First-principles data

| compound | method | remark | perfect-crystal cleavage energy for the planes of the boundary [J/m2] |
|---|---|---|---|
| Σ11 (554)/(-1-18)[1-10] asymmetric tilt grain boundary in bcc Ta | r2SCAN | not checked against measurements | 5.79 |
| Σ21 (541)[-111] symmetric tilt grain boundary in diamond-cubic Si | r2SCAN | not checked against measurements | 3.44 |